Simulation summary

We ran SOGGA on MgAg2SnS4 in P-42m ((001) biaxial strain, ε = -1%) and found that its cell volume per atom is 22.8 Å3/atom.
We ran DFT (r2SCAN) on Ir2CoNiCu2Al6 in I4mm and found that its volumetric mass density is 8.669 g/cm3, its average nearest-neighbor distance is 2.518 Å, its a-axis length is 4.135 Å, its lattice constant c is 17.72 Å, its average distance from Co to its 8 nearest neighbors is 2.482 Å and its average distance from Ni to its 8 nearest neighbors is 2.482 Å.
When In5P2As2Sb in Cm (uniaxially strained by +0.8% along [100]) is calculated with r²SCAN+D3(BJ)-ATM, the strain energy is 0.523 meV atom⁻¹ and the applied uniaxial stress (σ > 0 for tension) is 0.742 GPa.
When Cd2Fe3Si in R-3m (+2.4% biaxial strain in the (0001) plane, other dimensions held) is calculated with WC, the density of states within about 0.2 eV of the Fermi energy is 0.883 states/eV per atom, the spin polarization near the Fermi level is -56.07 % and the largest atomic spin magnetic moment is 2.223 μ_B.
We ran vdW-DF-cx on KVBr6 in C2/m (remark: doubtful: the gap is so narrow that the bands may be inverted) and found that its directional harmonic mean hole mass ⟨1/m_h*⟩⁻¹ is 0.660 m_0.
When In2TiF6 in C2/m is calculated with WC, the directional harmonic mean hole mass ⟨1/m_h*⟩⁻¹ is 0.689 m_0.
Measurements on unstrained AuAl (phase not stated) find a band gap of 0 eV (metallic, no gap). We ran DFT (r2SCAN) on AuAl in P2_13 (in the PtAl lattice) and found that its theoretical band gap is 0.00 eV.
We ran PET-OMAD-S (machine-learned potential) on Ag2ZnSiS4 in I-4 and found that its formation energy per atom is -0.52 eV per atom.
We ran hybrid DFT (HSE06) on CsAg2Br3 in Immm (in the CsAg2Cl3 lattice) and found that its theoretical band gap is 2.62 eV.
When NaZn2GaO4 in I-42m ((110) biaxial strain, ε = +1%) is calculated with DFT (r2SCAN), the lowest zone-centre optic mode frequency (negative when imaginary) is 143.3 cm⁻¹, the orientationally averaged electronic relative permittivity ε_r,∞ is 3.605 and the n_∞ (orientational average) is 1.899.
We ran MGGAC on BaInAlGe2 in P3m1 and found that its density of states within about 0.2 eV of the Fermi energy is 0.033 states/eV per atom.
We ran mBEEF on Cu2GaAlTe4 in I-4 (remark: doubtful: it includes the strain energy of another functional's geometry) and found that its formation energy per atom is -0.40 eV per atom.
We ran DFT (PBEsol) on Lu2VAsO8 in I-4m2 and found that its orientationally averaged electronic relative permittivity ε_r,∞ is 4.112, its n_∞ (orientational average) is 2.028 and its birefringence Δn (n_e − n_o) is 0.178.
When BaZn2GeSi in I4mm is calculated with hybrid DFT (HSE06), the bulk elastic modulus is 60 GPa.
We ran GAM on Ag2CdGeTe4 in I-4 and found that its cell volume per atom is 35.8 Å3/atom.
We ran DFT (PBEsol) on SrAuPdSi2 in I-4m2 and found that its density of states within about 0.2 eV of the Fermi energy is 0.452 states/eV per atom, its polycrystalline shear modulus in the Voigt-Reuss-Hill approximation is 48.13 GPa, its Hill-averaged Young's modulus is 125.1 GPa, its stiffness matrix element C11 is 170.9 GPa, its stiffness matrix element C12 is 51.87 GPa and its stiffness matrix element C13 is 80.15 GPa.
When HfVSe2Te2 in P-3m1 is calculated with rVV10, the stiffness matrix element C13 is 20.98 GPa, the stiffness matrix element C33 is 52.77 GPa, the stiffness matrix element C44 is 16.05 GPa, the largest atomic spin magnetic moment is 1.466 μ_B and the Voigt-Reuss-Hill Poisson ratio ν_VRH is 0.308.
When Pb3HgSe2Te2 in R-3m is calculated with rev-vdW-DF2, the cell volume per atom is 31.4 Å3/atom.
When Ta5Pt3 in Cmmm is calculated with DFT (PBEsol), the bulk resistivity at room temperature is 44.4 uOhm cm.
When Ag2TlPO4 in I-42m is calculated with mBJ, the directional harmonic mean hole mass ⟨1/m_h*⟩⁻¹ is 1.868 m_0.
We ran MACE-MPA-0 (machine-learned potential) on In4Al2P3Sb3 in P3m1 (uniaxially strained by +0.8% along [11-20]) and found that its cell volume per atom is 29.2 Å3/atom.
We ran DFT (PBEsol) on Ca2BiSbO6 in R-3 (remark: without LO-TO splitting) and found that its ω_max(Γ) is 649 cm⁻¹.
When AuCuGa2Te3Se in Cm is calculated with DFT (PBEsol), the bulk elastic modulus is 58 GPa.
When VW in Pm-3m is calculated with DFT (r2SCAN), the cell volume per atom is 14.4 Å3/atom.
We ran DFT (r2SCAN) on BeCd2Te3 in Cc and found that its lowest zone-centre optic mode frequency (negative when imaginary) is 36.65 cm⁻¹.
We ran optB88-vdW on Ta4ZrNb in P2/m and found that its theoretical band gap is 0.00 eV.
We ran hybrid DFT (HSE06) on potassium oxide in P4_2/mnm and found that its theoretical band gap is 1.84 eV.
When Ga2TaNbO8 in Cmmm is calculated with DFT (PBEsol), the cell volume per atom is 10.9 Å3/atom.
When ordered Cd0.6Hg0.4Se in I-4m2 (+2% [100] uniaxial strain, lateral dimensions fixed) is calculated with DFT (r2SCAN), the lowest zone-centre optic mode frequency (negative when imaginary) is 18.89 cm⁻¹.
We ran DFT (PBEsol) on KTlS in P3m1 and found that its lowest zone-centre optic mode frequency (negative when imaginary) is 86.95 cm⁻¹, its orientationally averaged electronic relative permittivity ε_r,∞ is 5.739, its n_∞ (orientational average) is 2.396 and its birefringence Δn (n_e − n_o) is -0.265.
We ran PBEsol+U on CdBe3Se3Te in R3m and found that its cell volume per atom is 20.8 Å3/atom.
When Al6PAs4Sb in P3m1 is calculated with hybrid DFT (HSE06), the formation energy per atom is -0.55 eV per atom.